Computed values

amorphous HfO2 with 6.7 OH per nm², surface Hf atom (bonded to 6 O, and to Cl of the adsorbate; 3.1 Å below the adsorbate-free surface's top heavy atom) beside intact adsorbed SnCl4, coverage 0.84 per nm²
functional: PBEsol ΔSCF on r²SCAN+rVV10 geometries
remark: its lab check passed, but had no case like this; one small patch, and a learned potential made the glass; less sure for a transition metal in a compound
Hf 4f7/2 relative binding energy (substrate line set to zero): 0.51 eV